Simulation summary

- MoO2Te (space group No. 2): r2SCAN+U Drude plasma frequency 4.34 eV, Fermi velocity v_F (rms) 7.36 ×10⁵ m/s, electrical resistivity times electron MFP 22.2 ×10⁻¹⁶ Ω m², plasma frequency along the direction where it is lowest 1.69 eV, largest principal value of ω_p 5.85 eV, product of resistivity and electron mean free path along the most favourable axis 13.3 ×10⁻¹⁶ Ω m²
- Zr2Pt2Zn (space group No. 127): r2SCAN Drude plasma frequency 4.19 eV, Fermi velocity v_F (rms) 4.57 ×10⁵ m/s, electrical resistivity times electron MFP 13.7 ×10⁻¹⁶ Ω m², plasma frequency along the direction where it is lowest 3.45 eV, largest principal value of ω_p 5.38 eV, product of resistivity and electron mean free path along the most favourable axis 9.21 ×10⁻¹⁶ Ω m²
- Y2Mg3Au2 (space group No. 12): r2SCAN Drude plasma frequency 3.93 eV, Fermi velocity v_F (rms) 5.34 ×10⁵ m/s, electrical resistivity times electron MFP 18.3 ×10⁻¹⁶ Ω m², plasma frequency along the direction where it is lowest 2.33 eV, largest principal value of ω_p 4.89 eV, product of resistivity and electron mean free path along the most favourable axis 13.1 ×10⁻¹⁶ Ω m²
- YFe6Al6 (space group Immm): r2SCAN Drude plasma frequency 3.25 eV, Fermi velocity v_F (rms) 3.59 ×10⁵ m/s, electrical resistivity times electron MFP 19.2 ×10⁻¹⁶ Ω m², plasma frequency along the direction where it is lowest 2.40 eV, largest principal value of ω_p 4.32 eV, product of resistivity and electron mean free path along the most favourable axis 12.0 ×10⁻¹⁶ Ω m²
- Ba4YPd3O12 (space group No. 166): r2SCAN Drude plasma frequency 0.65 eV, Fermi velocity v_F (rms) 0.79 ×10⁵ m/s, electrical resistivity times electron MFP 103 ×10⁻¹⁶ Ω m², plasma frequency along the direction where it is lowest 0.57 eV, largest principal value of ω_p 0.79 eV, product of resistivity and electron mean free path along the most favourable axis 77.6 ×10⁻¹⁶ Ω m²
- Y4AuS3 (space group No. 65): r2SCAN Drude plasma frequency 3.25 eV, Fermi velocity v_F (rms) 3.89 ×10⁵ m/s, electrical resistivity times electron MFP 20.1 ×10⁻¹⁶ Ω m², plasma frequency along the direction where it is lowest 2.87 eV, largest principal value of ω_p 3.61 eV, product of resistivity and electron mean free path along the most favourable axis 17.7 ×10⁻¹⁶ Ω m²
- Ba2Zn3 (space group No. 71): r2SCAN Drude plasma frequency 3.26 eV, Fermi velocity v_F (rms) 4.69 ×10⁵ m/s, electrical resistivity times electron MFP 23.2 ×10⁻¹⁶ Ω m², plasma frequency along the direction where it is lowest 2.30 eV, largest principal value of ω_p 3.83 eV, product of resistivity and electron mean free path along the most favourable axis 18.4 ×10⁻¹⁶ Ω m²
- RuOF (space group No. 14): r2SCAN Drude plasma frequency 1.67 eV, Fermi velocity v_F (rms) 2.31 ×10⁵ m/s, electrical resistivity times electron MFP 45.1 ×10⁻¹⁶ Ω m², plasma frequency along the direction where it is lowest 1.05 eV, largest principal value of ω_p 2.41 eV, product of resistivity and electron mean free path along the most favourable axis 24.6 ×10⁻¹⁶ Ω m²
- Hf2ZrNiPd3As4 (space group No. 6): r2SCAN Drude plasma frequency 0.98 eV, Fermi velocity v_F (rms) 2.82 ×10⁵ m/s, electrical resistivity times electron MFP 154 ×10⁻¹⁶ Ω m², plasma frequency along the direction where it is lowest 0.70 eV, largest principal value of ω_p 1.12 eV, product of resistivity and electron mean free path along the most favourable axis 107 ×10⁻¹⁶ Ω m²
- Ca2InSn (space group Fm-3m): r2SCAN Drude plasma frequency 5.96 eV, Fermi velocity v_F (rms) 8.72 ×10⁵ m/s, electrical resistivity times electron MFP 12.4 ×10⁻¹⁶ Ω m²
- LaPdPb (space group No. 189): r2SCAN Drude plasma frequency 2.17 eV, Fermi velocity v_F (rms) 3.87 ×10⁵ m/s, electrical resistivity times electron MFP 41.3 ×10⁻¹⁶ Ω m², plasma frequency along the direction where it is lowest 1.81 eV, largest principal value of ω_p 2.76 eV, product of resistivity and electron mean free path along the most favourable axis 25.2 ×10⁻¹⁶ Ω m²
- Sc3Ni2Zn4 (space group No. 12): r2SCAN Drude plasma frequency 3.51 eV, Fermi velocity v_F (rms) 3.60 ×10⁵ m/s, electrical resistivity times electron MFP 15.4 ×10⁻¹⁶ Ω m², plasma frequency along the direction where it is lowest 2.29 eV, largest principal value of ω_p 4.38 eV, product of resistivity and electron mean free path along the most favourable axis 10.3 ×10⁻¹⁶ Ω m²
- Hf3Zr3MnBi2 (space group P-62m): r2SCAN Drude plasma frequency 1.98 eV, Fermi velocity v_F (rms) 2.72 ×10⁵ m/s, electrical resistivity times electron MFP 36.4 ×10⁻¹⁶ Ω m², plasma frequency along the direction where it is lowest 0.85 eV, largest principal value of ω_p 3.21 eV, product of resistivity and electron mean free path along the most favourable axis 14.2 ×10⁻¹⁶ Ω m²
- Ti3BiN (space group Cmcm): r2SCAN Drude plasma frequency 3.12 eV, Fermi velocity v_F (rms) 2.83 ×10⁵ m/s, electrical resistivity times electron MFP 15.4 ×10⁻¹⁶ Ω m², plasma frequency along the direction where it is lowest 2.26 eV, largest principal value of ω_p 4.19 eV, product of resistivity and electron mean free path along the most favourable axis 8.67 ×10⁻¹⁶ Ω m²
- Ir2HfGa (space group No. 139): r2SCAN Drude plasma frequency 5.57 eV, Fermi velocity v_F (rms) 9.54 ×10⁵ m/s, electrical resistivity times electron MFP 15.3 ×10⁻¹⁶ Ω m², plasma frequency along the direction where it is lowest 2.38 eV, largest principal value of ω_p 9.05 eV, product of resistivity and electron mean free path along the most favourable axis 5.90 ×10⁻¹⁶ Ω m²
- La4HfN5 (space group I4): r2SCAN Drude plasma frequency 2.72 eV, Fermi velocity v_F (rms) 4.78 ×10⁵ m/s, electrical resistivity times electron MFP 32.8 ×10⁻¹⁶ Ω m², plasma frequency along the direction where it is lowest 2.49 eV, largest principal value of ω_p 3.14 eV, product of resistivity and electron mean free path along the most favourable axis 23.9 ×10⁻¹⁶ Ω m²
- La2PtCu3 (space group No. 25): r2SCAN Drude plasma frequency 4.42 eV, Fermi velocity v_F (rms) 4.66 ×10⁵ m/s, electrical resistivity times electron MFP 12.8 ×10⁻¹⁶ Ω m², plasma frequency along the direction where it is lowest 3.79 eV, largest principal value of ω_p 4.73 eV, product of resistivity and electron mean free path along the most favourable axis 11.5 ×10⁻¹⁶ Ω m²
- Ta5W4Fe (space group No. 123): r2SCAN Drude plasma frequency 5.65 eV, Fermi velocity v_F (rms) 5.93 ×10⁵ m/s, electrical resistivity times electron MFP 10.2 ×10⁻¹⁶ Ω m², plasma frequency along the direction where it is lowest 4.04 eV, largest principal value of ω_p 6.30 eV, product of resistivity and electron mean free path along the most favourable axis 8.17 ×10⁻¹⁶ Ω m²
- YCu2GaAl (space group No. 129): r2SCAN Drude plasma frequency 5.92 eV, Fermi velocity v_F (rms) 7.07 ×10⁵ m/s, electrical resistivity times electron MFP 10.5 ×10⁻¹⁶ Ω m², plasma frequency along the direction where it is lowest 5.84 eV, largest principal value of ω_p 5.96 eV, product of resistivity and electron mean free path along the most favourable axis 9.83 ×10⁻¹⁶ Ω m²
- La6CoRhIr2 (space group No. 146): r2SCAN Drude plasma frequency 2.42 eV, Fermi velocity v_F (rms) 3.72 ×10⁵ m/s, electrical resistivity times electron MFP 33.0 ×10⁻¹⁶ Ω m², plasma frequency along the direction where it is lowest 2.29 eV, largest principal value of ω_p 2.66 eV, product of resistivity and electron mean free path along the most favourable axis 27.6 ×10⁻¹⁶ Ω m²
- Zr6ZnAs2 (space group P-62m): r2SCAN Drude plasma frequency 2.75 eV, Fermi velocity v_F (rms) 3.32 ×10⁵ m/s, electrical resistivity times electron MFP 22.3 ×10⁻¹⁶ Ω m², plasma frequency along the direction where it is lowest 1.91 eV, largest principal value of ω_p 3.94 eV, product of resistivity and electron mean free path along the most favourable axis 11.1 ×10⁻¹⁶ Ω m²
- CaMgAu4Zn2 (space group No. 166): r2SCAN Drude plasma frequency 6.50 eV, Fermi velocity v_F (rms) 9.96 ×10⁵ m/s, electrical resistivity times electron MFP 12.1 ×10⁻¹⁶ Ω m², plasma frequency along the direction where it is lowest 4.79 eV, largest principal value of ω_p 7.20 eV, product of resistivity and electron mean free path along the most favourable axis 10.1 ×10⁻¹⁶ Ω m²
- CsTaNiS3 (space group No. 11): r2SCAN Drude plasma frequency 0.41 eV, Fermi velocity v_F (rms) 1.62 ×10⁵ m/s, electrical resistivity times electron MFP 577 ×10⁻¹⁶ Ω m², plasma frequency along the direction where it is lowest 0.13 eV, largest principal value of ω_p 0.61 eV, product of resistivity and electron mean free path along the most favourable axis 288 ×10⁻¹⁶ Ω m²
- ZrVGa (space group Pnma): r2SCAN Drude plasma frequency 1.67 eV, Fermi velocity v_F (rms) 1.95 ×10⁵ m/s, electrical resistivity times electron MFP 37.7 ×10⁻¹⁶ Ω m², plasma frequency along the direction where it is lowest 1.60 eV, largest principal value of ω_p 1.79 eV, product of resistivity and electron mean free path along the most favourable axis 34.2 ×10⁻¹⁶ Ω m²
- YbAl2Ge2 (space group P-3m1): r2SCAN Drude plasma frequency 2.69 eV, Fermi velocity v_F (rms) 4.31 ×10⁵ m/s, electrical resistivity times electron MFP 33.8 ×10⁻¹⁶ Ω m², plasma frequency along the direction where it is lowest 1.84 eV, largest principal value of ω_p 3.03 eV, product of resistivity and electron mean free path along the most favourable axis 29.3 ×10⁻¹⁶ Ω m²
- Zr4Ni3Pd (space group No. 25): r2SCAN Drude plasma frequency 3.39 eV, Fermi velocity v_F (rms) 3.89 ×10⁵ m/s, electrical resistivity times electron MFP 17.5 ×10⁻¹⁶ Ω m², plasma frequency along the direction where it is lowest 3.04 eV, largest principal value of ω_p 3.89 eV, product of resistivity and electron mean free path along the most favourable axis 13.2 ×10⁻¹⁶ Ω m²
- YPt (space group No. 63): r2SCAN Drude plasma frequency 5.00 eV, Fermi velocity v_F (rms) 5.60 ×10⁵ m/s, electrical resistivity times electron MFP 11.7 ×10⁻¹⁶ Ω m², plasma frequency along the direction where it is lowest 3.84 eV, largest principal value of ω_p 5.95 eV, product of resistivity and electron mean free path along the most favourable axis 8.68 ×10⁻¹⁶ Ω m²
- La4As3 (space group I-43d): r2SCAN+rVV10 Drude plasma frequency 2.26 eV, Fermi velocity v_F (rms) 2.24 ×10⁵ m/s, electrical resistivity times electron MFP 22.6 ×10⁻¹⁶ Ω m²
- Y3Ag2Al9 (space group Immm): r2SCAN Drude plasma frequency 3.04 eV, Fermi velocity v_F (rms) 4.96 ×10⁵ m/s, electrical resistivity times electron MFP 28.5 ×10⁻¹⁶ Ω m², plasma frequency along the direction where it is lowest 2.43 eV, largest principal value of ω_p 3.53 eV, product of resistivity and electron mean free path along the most favourable axis 21.4 ×10⁻¹⁶ Ω m²
- K3Ce3MgSe8 (space group No. 166): r2SCAN+rVV10 Drude plasma frequency 0.13 eV, Fermi velocity v_F (rms) 0.12 ×10⁵ m/s, electrical resistivity times electron MFP 422 ×10⁻¹⁶ Ω m², plasma frequency along the direction where it is lowest 0.01 eV, largest principal value of ω_p 0.15 eV, product of resistivity and electron mean free path along the most favourable axis 283 ×10⁻¹⁶ Ω m²
- RuO2 (space group Pbcn): r2SCAN Drude plasma frequency 0.88 eV, Fermi velocity v_F (rms) 1.46 ×10⁵ m/s, electrical resistivity times electron MFP 107 ×10⁻¹⁶ Ω m², plasma frequency along the direction where it is lowest 0.44 eV, largest principal value of ω_p 1.30 eV, product of resistivity and electron mean free path along the most favourable axis 52.8 ×10⁻¹⁶ Ω m²; vs measured: RuO2 (P42/mnm): plasma energy = 5.22 eV (Drude term of Drude-Lorentz fit, bulk)
- YCo3GeB (space group No. 191): r2SCAN Drude plasma frequency 2.28 eV, Fermi velocity v_F (rms) 2.73 ×10⁵ m/s, electrical resistivity times electron MFP 29.8 ×10⁻¹⁶ Ω m², plasma frequency along the direction where it is lowest 1.84 eV, largest principal value of ω_p 2.96 eV, product of resistivity and electron mean free path along the most favourable axis 18.8 ×10⁻¹⁶ Ω m²